{"compound": "Ba2OCl2", "space_group": "Ibam, no. 72", "method": "a learned potential, on a structure that the potential relaxed and DFT didn't", "volume of the MLFF-optimized structure without DFT optimization [Å³/atom]": 28.29, "formation energy from a machine-learning potential on its own relaxed structure without DFT relaxation [eV per atom]": -2.980, "MLIP energy above competing phases (MLIP-relaxed structure, no DFT relaxation) [meV/atom]": 7}
{"compound": "Zr4MnSr23O32", "space_group": "Amm2, no. 38", "method": "a learned potential, on a structure that the potential relaxed and DFT didn't", "volume of the MLFF-optimized structure without DFT optimization [Å³/atom]": 17.00, "formation energy from a machine-learning potential on its own relaxed structure without DFT relaxation [eV per atom]": -3.205, "MLIP energy above competing phases (MLIP-relaxed structure, no DFT relaxation) [meV/atom]": 39}